Si, F(i)-Au(Si), charge +1, spin 1/2, about Cs symmetry, nucleus: Si with 4 Si at 2.34 to 2.35 Å, 3.72 Å from the atom with the most spin
functional: PBEsol on HSE06 geometries
net spin within the atom's Voronoi cell: 0.049 electrons

4H-SiC (space group #186), V(Si)-N(C), 4H polytype, charge -2, spin 1/2, on the hexagonal site of C and the quasi-cubic site of Si, about C1 symmetry, nucleus: Si with 4 C at 1.83 to 1.90 Å, 1.83 Å from the atom with the most spin, the lower in isotropic coupling's size of 2 such
functional: DD-PBE0 on HSE06 geometries
net spin within the atom's Voronoi cell: 0.010 electrons

β-Si3N4, V(Si), charge 0, spin 1, about Cs symmetry, nucleus: Si with 4 N at 1.73 to 1.74 Å, 4.38 Å from the atom with the most spin, mean of 2 alike
functional: PBEsol on HSE06 geometries
net spin within the atom's Voronoi cell: 0.001 electrons

monoclinic HfO2 (space group P21/c), Co on Hf's site, charge -1, spin 2, about C1 symmetry, nucleus: Co with 5 O at 1.92 to 2.26 Å, part of the defect and with the most spin
functional: r2SCAN on HSE06 geometries
net spin within the atom's Voronoi cell: 3.068 electrons